Computed values

compound; symmetry; theory; density of states within about 0.4 eV of the Fermi level [states/eV per atom]
tetragonal MoTaN; P4/nmm; N12; 0.283